| formula | symmetry | case | functional | remark | result |
|---|---|---|---|---|---|
| hexagonal GaN (layered, basal planes fixed flat) with site occupancies of 8.33% Be (cation) and 8.33% O (anion) | - | zero pressure, one Ga44Be4N44O4 SQS | HSE06 on r2SCAN+rVV10 geometries | not checked against measurements | ΔEv relative to wurtzite (anion alignment) 0.45 eV; CBO with respect to the wurtzite phase (anion-aligned, positive if higher than in wurtzite) -0.05 eV |
| wurtzite GaN | P6_3mc | magnesium interstitial, defect charge +2, conc. 1E20 cm-3, w/o free-carrier scattering, directional avg. | r2SCAN + T-matrix and Boltzmann transport | this method missed its lab check on dopants that give free carriers; the defect's scattering is probably a little low | relative decrease in lattice thermal conductivity κL at 300 K 49 %; added lattice thermal resistivity Δ(1/κL) at 300 K 4.0 m K/kW |
| β-Si3N4(0001) with mixed OH/NH termination (6.0 and 6.0 groups per nm², respectively) | - | reaction N-H* + Ru(dmpd)2 → N-Ru(dmpd)* + Hdmpd (Ru(dmpd)2 = bis(2,4-dimethylpentadienyl)ruthenium), cell footprint 1.50 nm², gas pressure set to 10 Pa | transition-state theory on HSE06-D3(BJ)//r2SCAN+rVV10 | r2SCAN+rVV10 missed its lab check on sticking probabilities; a higher saddle may lie on the way; the slab has a lower form; with estimated vibrations | decadic logarithm of the rate coefficient in s⁻¹ for reaction out of the adsorbed state at 250 °C -8.6 |
| adsorbate-free Mo(110) | - | C atom (bonded to 3 H and N; one of 2 alike) of intact adsorbed 1,3-dimethylimidazol-2-ylidene, adsorbate coverage of 0.89 per nm² | RPBE ΔSCF on r2SCAN+rVV10 geometries | not checked against measurements | core-level C 1s binding-energy shift (relative to C bonded to 3 H and N in gaseous IMe, after adding the adsorbate-free surface's work function) -1.16 eV |
| gaseous GeHF2 | - | name: difluorogermyl radical | CCSD(T)//ωB97X-D3(BJ) | not checked against measurements | ionization energy without geometry relaxation 10.20 eV; adiabatic ionization potential 8.93 eV; E(neutral) − E(anion) with both at the neutral equilibrium geometry 2.01 eV; EA_ad 2.63 eV; E(neutral) − E(anion) at the anion's equilibrium geometry 3.18 eV |
| zincblende InP | - | indium-site titanium | DD-RSH-CAM | this method missed its lab check | most positive stable charge state 1 e; lowest stable charge state q 0.00 e |
| MoZn7 | Fm-3m | at the r2SCAN equilibrium geometry | LAK + Boltzmann transport with a constant mean free path | not checked against measurements | relative resistivity change in a transverse magnetic field (orbital effect, averaged over three axes, B times mean free path of 100 T nm) 1.2 %; relative resistivity change in a transverse magnetic field (orbital effect, averaged over three axes, B times mean free path of 1000 T nm) 38 %; longitudinal orbital MR (three-axis average, field × mean free path = 100 T nm) 0.35 %; longitudinal orbital MR (three-axis average, field × mean free path = 1000 T nm) 7.4 % |
| amorphous In-Ga mixed oxide with a molar In-to-Ga ratio of 3:1 | - | O atom (bonded to 4 In; 2.91 Å from the defect) at an O vacancy holding two H (charge +2; as one H on metal and a hydroxyl; the missing O was bonded to 2 In and 2 Ga; nearest metals Ga at 2.0 Å, In at 2.2 Å, Ga at 2.2 Å, In at 2.7 Å and Ga at 3.4 Å) | r²SCAN | not checked against measurements; a learned potential made the glass; without the cell's charged background, about 0.2 eV higher per unit of positive charge; with the core hole its sign may differ | initial-state O 1s core-level shift (CLS) from the mean O binding energy in the defect-free film 0.36 eV; ΔEB(O 1s, initial state) with respect to the same site in the defect-free cell 0.18 eV |
| monoclinic (P21/c) Hf0.5Zr0.5O2 with Al on 6.25% of the cation sites and compensating vacancies on 1.56% of the O sites | - | clamped to the polar phase's (111) plane at +1% biaxial strain, in its own lowest orientation, one quasi-random Hf15Zr15Al2O63 cell | r²SCAN | not checked against measurements; the monoclinic phase is strongly distorted; linear only in small fields | mean strain-clamped static permittivity, electronic plus ionic 29.8; static out-of-plane κ at fixed strain, long axis ≈55° and twofold axis ≈55° from the film normal, normal within its acute angle 23.6; lowest principal static dielectric constant at constant strain 17.7; ε2^S (static, ε1^S ≤ ε2^S ≤ ε3^S, principal values) 27.1; maximum principal value of the clamped static dielectric tensor (constant strain) 44.7 |
| δ′-Al3Li | - | - | r²SCAN | not checked against measurements | squared free-carrier (Drude) plasma energy 77.9 eV² |
| oxidative addition Ru(tmm)(CO)2(g) + N2H4(g) → Ru(NH2)2(tmm)(CO)2(g) | - | tmm: trimethylenemethane | transition-state theory with Eckart tunneling on ωB97M-V//ωB97X-D3(BJ) | this method missed its lab check on rates; spin-contaminated; needs a change of spin, so may be far slower; may be far slower at low pressure; the pair may be trapped as a complex | log10 of the ratio of the singlet-path reaction rate to the collision rate at 100 °C in the high-pressure limit -31.4; log10 of the ratio of the singlet-path reaction rate to the collision rate at 200 °C in the high-pressure limit -25.9; log10 of the ratio of the singlet-path reaction rate to the collision rate at 300 °C in the high-pressure limit -22.2; log10 of the ratio of the singlet-path reaction rate to the collision rate at 400 °C in the high-pressure limit -19.6 |
| the gas-phase reaction InH3 + H2O → InH2(OH) + H2 | - | - | ωB97M-V//PBE0-D3(BJ) | not checked against measurements; the barrier from the reactants' complex may be much higher | single-step enthalpy barrier at 298 K from separated reactants 50.3 kJ/mol; GTS − ΣG(separated reactants) at 298 K and 1 bar, one step 88 kJ/mol; GTS − ΣG(separated reactants) at 500 K and 1 bar, one step 114 kJ/mol; GTS − ΣG(separated reactants) at 700 K and 1 bar, one step 139 kJ/mol |
| gas-phase reaction Al(CH3)2Cl → Al(CH2)Cl + CH4 | - | - | r2SCAN-D4//PBE0-D3(BJ) | not checked against measurements | molar reaction enthalpy at 298 K 289.3 kJ/mol |
| isolated neutral Fe–Bi atom pair | - | energies in the center-of-mass system, collision at zero impact parameter, lowest state found | scalar-relativistic LDA | not checked against measurements | internuclear separation at closest approach for E = 300 eV 0.900 Å; internuclear separation at closest approach for E = 1000 eV 0.663 Å; internuclear separation at closest approach for E = 3000 eV 0.4838 Å |
| Ca single atom + V_S(top) + V_S(bottom), same column, in free-standing 1H-MoS2 monolayer | - | adsorption configuration, supercell of 79 atoms excluding the adatom | HSE06+rVV10 on r2SCAN+rVV10 geometries | - | absolute HOMO level on the vacuum scale, atom side -5.00 eV; energy of the lowest unoccupied state referenced to the atom-side vacuum level -3.74 eV |
| electron-impact dissociative attachment of PH2F gas forming PHF and H⁻ | - | - | B2GP-PLYP-D3(BJ)//ωB97X-D3(BJ) | not checked against measurements | thermochemical threshold at 0 K 2.71 eV |
| amorphous-phase HfN | - | structure obtained by quenching the liquid | PBEsol | a learned potential made the glass | shortest Hf–Hf nearest-neighbor distance 2.70 Å; minimum Hf–N interatomic distance 1.96 Å; shortest N–N nearest-neighbor distance 2.49 Å |
| elementary step TaHCl4* + * → TaCl4* + H* on Al3Ta(110) with Al termination | - | - | optB88-vdW//rev-vdW-DF2 | the same calculation in rev-vdW-DF2 missed its lab check | Ea from the adsorbed reactant 0.34 eV |
| reaction Rh(CH2CHCHCH2)Cp(g) + 19/2 O2(g) → Rh(s) + 9 CO2(g) + 9/2 H2(g) + H2O(g) | - | - | optB88-vdW//rev-vdW-DF2 | this method missed its lab check, putting depositions too far uphill | ΔE_elec of reaction -39.37 eV; Gibbs reaction energy at 200 °C, all gases at 1 bar each -41.88 eV; Gibbs reaction energy at 300 °C, all gases at 1 bar each -42.31 eV; Gibbs reaction energy at 400 °C, all gases at 1 bar each -42.75 eV |
| product complex of the gas-phase ligand exchange Al(CH3CH(CH3)O)(CH3)2 + SiH2Cl2 → Al(CH3CH(CH3)O)(CH3)Cl + SiH2ClCH3 | - | in the singlet electronic state | ωB97X-D3(BJ) | - | d(Al–C) for the bond broken by the reaction 3.81 Å; MBO(Al–C) for the bond broken during the reaction 0.00; d(Si–Cl) for the bond broken by the reaction 4.39 Å; MBO(Si–Cl) for the bond broken during the reaction 0.00; Al–Cl distance (bond formed in the reaction) 2.13 Å; aluminum-chlorine bond order from Mayer analysis for the bond that the reaction forms 1.10 |
| the aqueous cleavage of the Sn-O bond of Sn(OH)3-OSi(OH)3 (a cluster model of a silicate of Sn) by HF | - | 3 further explicit waters, etchant at 1 mol/L, a path on which the metal first binds the new group | ωB97M-V/SMD//B3LYP-D4 | this method missed its lab check; the metal has fewer neighbors than in many solids, so may react far more easily than its film; the metal may hold too few waters; ωB97M-V's barriers on metals are below measured ones; forms with a further bridge, which can be much lower, were left out | Gibbs free energy barrier at 25 °C (largest rise from the reactants or any preceding minimum, including off-path minima) 48.2 kJ/mol; per-bond log10 TST rate (rate in s⁻¹) for 1 M etchant at T = 25 °C 4.4 |
| Ga2O3 in the amorphous state | - | O atom (bonded to 3 Ga; 3.85 Å from the defect) at an O vacancy (charge 0; the missing O was bonded to 4 Ga; nearest metals Ga at 1.4 Å, Ga at 2.0 Å, Ga at 2.1 Å, Ga at 2.2 Å and Ga at 3.4 Å) | r²SCAN | not checked against measurements; a learned potential made the glass; with the core hole its sign may differ | initial-state O 1s core-level shift (CLS) from the mean O binding energy in the defect-free film 0.65 eV; ΔEB(O 1s, initial state) with respect to the same site in the defect-free cell 0.13 eV |
| the reaction Rh(CH2CHCH2)(CO)2* → Rh(CH2CHCH)(CO)2* + H* on Si-terminated MnP-type RhSi(011) (axes b < a < c) | - | - | RPBE//rev-vdW-DF2 | a lower path, on which other bonds change too, may exist | Ea from the adsorbed reactant 1.22 eV; apparent activation energy relative to the gas-phase reactant 0.18 eV |
| HBr/wz-ZnO(10-10) adsorption system (3.0 molecules nm⁻², initially bare surface) | - | in-plane supercell area: 1.34 nm2 | rev-vdW-DF2//r2SCAN+rVV10 | - | shift of the vacuum level from the unmodified surface, relative to the potential deep in the slab 0.30 eV |
| gas-phase reaction BBr3(NHMe2) → BBr3 + HNMe2 | - | - | a collision-limit estimate on ωB97M-V//PBE0-D3(BJ) | not checked against measurements | log10 of an upper bound on the high-pressure rate constant in s⁻¹ at 200 °C 3.0; log10 of an upper bound on the high-pressure rate constant in s⁻¹ at 300 °C 5.8; log10 of an upper bound on the high-pressure rate constant in s⁻¹ at 400 °C 7.7 |
| isolated neutral Zn–Kr atom pair | - | lowest electronic state found, unrestricted calculation | scalar-relativistic r2SCAN | - | ⟨S²⟩ value at R = 0.25 Å 0.00; ⟨S²⟩ value at R = 0.3 Å 2.01; ⟨S²⟩ value at R = 0.35 Å 2.01; ⟨S²⟩ value at R = 0.4 Å 2.01; ⟨S²⟩ value at R = 0.45 Å 2.00; ⟨S²⟩ value at R = 0.5 Å 2.00 |
| dried a-SiO2 slab with a free OH coverage of 1.4 nm⁻² and strained Si exposed at the surface | - | C atom (bonded to 3 H and C) of intact adsorbed BuSH, adsorbate coverage of 0.69 per nm² | r2SCAN ΔSCF on r2SCAN+rVV10 geometries | its lab check passed, but had no case like this; one small patch, and a learned potential made the glass; the surface is metastable, as it has a lower form | C 1s XPS binding energy referred to the vacuum level of the surface before adsorption and calibrated to a single measured peak 290.28 eV |
| wurtzite AlN with In on 8.33% of the cation sites | - | (0001) film at -2% biaxial strain, one quasi-random Al44In4N48 cell | r2SCAN+rVV10 | - | mean Born effective charge of Al, ⊥ c 2.54 e; average Born effective charge of Al along the c axis 2.68 e; mean Born effective charge of In, ⊥ c 2.59 e; average Born effective charge of In along the c axis 2.77 e; mean Born effective charge of N, ⊥ c -2.54 e; average Born effective charge of N along the c axis -2.68 e |
| interstitial O at the coincidence interface of Al3Sc(111) with O-terminated α-quartz SiO2(0001) | - | one solute atom per 0.87 nm², with SiO2 strained 1.7% and 1.7% to fit a 3:4 surface-cell match at 30° rotation | PBEsol | not checked against measurements; an idealized interface, with no sites tried inside the SiO2; the partner has distorted; a lower structure may exist | energy of the solute at its most stable segregation site minus that at an interstitial site in bulk Al3Sc -1.99 eV |
| amorphous InGaZnO_x (In/Ga/Zn molar ratio 3/1/1) | - | In atom (bonded to 6 O at 2.11 to 2.37 Å), non-defective cell, melt-quench realization 4 | HSE06 on r2SCAN geometries | such values missed their lab check, which had only other elements; a learned potential made the glass | ¹¹⁵In quadrupolar coupling constant C_Q 174 MHz |
| onefold-coordinated O atom bonded to a single Hf near the interface of amorphous HfO2 on monolayer WSe2 | - | 1.3 angstroms inside the HfO2 (amorphous) from interface 1 | HSE06+D3(BJ) | one site in one model | total spin magnetization in charge state -1 0.00 Bohr magnetons; nearest-neighbour distance of the O atom (O–Hf), q = -1 1.785 Å; q_IAO(O), charge state -1 -0.74 e |
| the reaction SiHBr* → SiBr* + H* on Si-terminated Mo3Si(110) | - | - | harmonic transition-state theory on optB88-vdW//rev-vdW-DF2 | the same calculation in rev-vdW-DF2 missed its lab check on barriers | log10 kf(200 °C) in s⁻¹ 10.4; log10 kf(300 °C) in s⁻¹ 10.9; log10 kf(400 °C) in s⁻¹ 11.3 |